tetragonal Rb₂CsIrCl₆ (rubidium cesium iridium chloride) (space group I4/m) / SCAN0 / calculated lowest direct bandgap 4.928 eV
Ag2Cu2TiSe4 (space group I-42m), on the lattice of Ag2Cu2TiS4 / HSE06 / calculated lowest direct bandgap 2.442 eV
monoclinic Sc₂InN₃ (scandium indium nitride) (space group C2/m) / r²SCAN / calculated lowest direct bandgap 1.442 eV
monoclinic BiO₄Rb₂Sb (space group C2), -3% uniaxial strain along [100] / HSE06 / calculated lowest direct bandgap 3.054 eV
orthorhombic NaIn₂I₃ (sodium indium iodide) (space group Immm), -1.5% biaxial strain in the (010) plane / r²SCAN / calculated lowest direct bandgap 2.156 eV
tetragonal GaAl₂As₃ (gallium aluminum arsenide) (space group I4̄m2), at 2 GPa / r²SCAN / calculated lowest direct bandgap 1.821 eV
monoclinic B₂F₁₀Li₃Na (space group C2/m), +0.5% biaxial strain in the (001) plane / GW (G0W0@HSE06) / calculated lowest direct bandgap 12.62 eV
monoclinic KLiZn₃O₄ (potassium lithium zinc oxide) (space group Cm) / r²SCAN / calculated lowest direct bandgap 2.163 eV
hexagonal BMg₂N₃Zn (space group P6₃/mmc) / B3LYP / calculated lowest direct bandgap 2.561 eV
trigonal O₆SSrZr (space group P312) / GW (G0W0@PBEsol) / calculated lowest direct bandgap 4.344 eV
CsBe4P3 (space group P4/mmm), -1% uniaxial strain along [100] / DD-r2SCANH / calculated lowest direct bandgap 1.764 eV
trigonal BGaP₂ (space group P3m1), -3% biaxial strain in the (0001) plane / HSE12s / calculated lowest direct bandgap 1.394 eV